Computed values

[DFT (r2SCAN)] AgCd2AlO4 (I-42m), electron self-trapping (remark: no self-trapped carrier was found): self-trapping energy = 0.00 eV
[hybrid DFT (HSE06)] (210)-oriented RhSbS surface (P213), terminated by 2 Sb over 2 Rh, from the bulk band edges: ionization potential = 5.49 eV
[r²SCAN+U] NiB4O7 (Cmcm): computed minimum direct band gap = 3.64 eV
[DFT (r2SCAN)] alpha-strontium metasilicate (C2/c), V_{O}⁰, Wyckoff position 8f (0.11, 0.31, 0.75), in the O-rich limit: formation energy before relaxation = 6.60 eV, total moment difference (final − initial) = 0.0 Bohr magnetons
[DFT (r2SCAN)] (0001)-oriented Ba3SrNb2O9 surface (P63/m), terminated by a half-occupied layer of Sr over 3 O: E_surf = 0.83 J/m^2
[hybrid DFT (HSE06)] (001)-oriented La3SbN2 surface (Pmmn), terminated by Sb over 2 La, from the bulk band edges: ionization potential = 2.74 eV
[hybrid DFT (HSE06)] silicon diselenide (SiSe2) (I-42d), F_{Se}: donor level (0/+1) above E_v = 1.54 eV, donor level (0/+1) below E_c = 1.73 eV, acceptor level (-1/0) above E_v = 1.99 eV, acceptor level (-1/0) below E_c = 1.28 eV
[DFT (r2SCAN)] Ba2ZnO3 (C2/c), self-trapped hole polaron: self-trapping energy = 0.38 eV, energy level above the valence band maximum = 0.93 eV, energy cost of the lattice distortion = 0.55 eV
[r²SCAN+rVV10 with HSE06 band edges] 2H-tungsten diselenide, V_{W}: zero-phonon line (ZPL) for electron capture at q = 0 = 0.99 eV, relaxation energy for electron capture in charge state 0 = 0.08 eV, peak emission energy E_em for electron capture at charge 0 (if radiative) = 0.91 eV, spectral width of the emission at T = 300 K (e⁻ capture, initial q = 0) = 0.15 eV
[r²SCAN+rVV10 with HSE06 band edges] AgP15 (P-1), O_{P}, Wyckoff site 2i, x = 0.37, y = 0.55, z = 0.63: full width at half maximum of the emission band at 300 K for hole capture at charge -1 = 0.25 eV
[r²SCAN with HSE06 band edges] Mg2ZnO3 (Cmc21), interstitial Mg, in the growth that favours it most (remark: further charges may be stable): defect formation energy E^f for a mid-gap Fermi level = 1.95 eV
[r²SCAN+rVV10 with HSE06 band edges] Y3Au3Bi4 (I-43d), Y_{i}, growth conditions most conducive to defect formation (remark: further charges may be stable): defect formation energy E^f for a mid-gap Fermi level = 4.20 eV
[hybrid DFT (HSE06)] hafnium silicate (HfSiO4) (I41/amd), V_{Si} (remark: v_Si(0) can rearrange into a lower defect; v_Si can rearrange into a lower defect): net spin magnetic moment m_s at defect charge 0 = 2 Bohr magnetons
[r²SCAN with HSE06 band edges] lonsdaleite silicon, Al_{Si}, growth conditions most conducive to defect formation: defect formation energy E^f for a mid-gap Fermi level = 0.61 eV
[r²SCAN+rVV10] (0001)-oriented SrCu surface (P63/mmc), terminated by Sr over 2 Cu: vacuum work function = 2.84 eV
[DFT (r2SCAN)] SrCuF4 (I4/mcm), (001) surface, ending in half a plane of Cu over 2 F: E_surf = 0.53 J/m^2